First-principles data

Task: estimate the HSE06+D3(BJ) result for SbAs3P12 (space group R3m) (remark: doubtful: it includes the strain energy of another functional's geometry).
Answer: enthalpy of mixing ΔH_mix from the R3m end members AsP3 and SbP3 5.523 meV per atom